Within HSE06, BaAg2SiTe3Se (space group #1) is found to have a theoretical E_gap of 0.52 eV.
Sr2CaAl9 (space group R-3m) was studied in r2SCAN, where its theoretical E_gap equals 0.00 eV.
Within HSE06, Rb2Ni2PoO6 (space group C2/m) is found to have a theoretical E_gap of 2.56 eV.
TlAg2CdCl8 (space group P2/m) was studied in HSE06, where its theoretical E_gap equals 0.60 eV.
Within HSE06, MnPa2SeS4 (space group C2/m) is found to have a theoretical E_gap of 0.42 eV.
Within r2SCAN, Y3FeGa3Ge2 (space group #189) is found to have a theoretical E_gap of 0.00 eV.
RbPbMn2Br8 (space group #147) was studied in HSE06, where its theoretical E_gap equals 0.16 eV.
Cu5AgP (space group #123) was studied in r2SCAN, where its theoretical E_gap equals 0.00 eV.
Within HSE06, Cs2AuCl (space group #63) is found to have a theoretical E_gap of 0.88 eV.
La4MgAl (space group #12) was studied in r2SCAN, where its theoretical E_gap equals 0.00 eV.
Within HSE06, C5H5NO3SZn (space group #14) is found to have a theoretical E_gap of 4.06 eV.
RbNpO4 (space group #14) was studied in HSE06, where its theoretical E_gap equals 3.25 eV.
Within HSE06, quadruple perovskite TmCu3Fe4O12 (remark: 4f levels left out) is found to have a theoretical E_gap of 2.03 eV.
Ca2Mg3Cu2Ga (space group #8) was studied in r2SCAN, where its theoretical E_gap equals 0.00 eV.
Within HSE06, Sr2InVO6 (space group Fm-3m) is found to have a theoretical E_gap of 3.10 eV.
Rb2Mg3NbF12 (space group R-3m) was studied in HSE06, where its theoretical E_gap equals 2.62 eV.
Within HSE06, Na2BiNi2O6 (space group C2/m) is found to have a theoretical E_gap of 0.23 eV.
Within HSE06, rock-salt ThC (space group Fm-3m) is found to have a theoretical E_gap of 0.00 eV. When it is measured, the band gap is 0 eV (a metal, no gap).
Cr3CoIr12 (space group P4/mmm) was studied in r2SCAN, where its theoretical E_gap equals 0.00 eV.
Ba6Nb5S17 (space group P1) was studied in HSE06, where its theoretical E_gap equals 0.53 eV.
KRa2BiO5 (space group #71) was studied in HSE06, where its theoretical E_gap equals 2.67 eV.
C8H14Cl2N10 (space group #2) was studied in HSE06, where its theoretical E_gap equals 2.88 eV.
KErO2 (space group #166) was studied in GW (G0W0 from r2SCAN) (remark: 4f levels left out), where its theoretical E_gap equals 6.45 eV.
YAuTe2 (space group #9) was studied in r2SCAN+rVV10, where its theoretical E_gap equals 0.65 eV.